r2SCAN + spin-orbit coupling gives hole carriers in orthorhombic sodium tantalum oxide (Pnma, #62) a S (600 K, doping 1e+18 cm⁻³) of 884 uV/K, a S (600 K, doping 1e+19 cm⁻³) of 686 uV/K, a S (600 K, doping 1e+20 cm⁻³) of 487 uV/K and a S (600 K, doping 1e+21 cm⁻³) of 289 uV/K.
r2SCAN + spin-orbit coupling predicts that hole carriers in tetragonal Ca₄AsPO (I4mm, #107) has a maximum PF/τ at room temperature of 8.2 ×10¹⁰ W/(m K² s), a maximum PF/τ at 600 K of 25 ×10¹⁰ W/(m K² s) and a maximum PF/τ at 900 K of 42 ×10¹⁰ W/(m K² s).
DFT (r2SCAN) predicts that tetragonal LaZn₂PN₄ (I4̄2m, #121) (temperature: 300 K) has a lattice thermal conductivity (k_L) of 8.5 W/m·K, a lattice thermal conductivity κ_l in the absence of isotopic disorder of 8.7 W/m·K, a polycrystalline lattice thermal conductivity (100 nm grain size) of 4.8 W/m·K, a lattice thermal diffusivity α_L of 3.4 mm²/s, a volumetric heat capacity at constant volume of 2.51 MJ/(m³ K) and an anharmonic phonon linewidth as a percentage of phonon frequency (weighted by heat capacity) of 1.6.
DFT (r2SCAN) predicts that La2Ti2O7 (Cmc21) has a Kurtz–Perry effective second-harmonic generation coefficient d_KP of 6.49 pm/V, a largest second-harmonic generation d coefficient for all-parallel polarisations of 10.8 pm/V and a nonlinear optical Miller delta δ_M of 0.091 pm/V.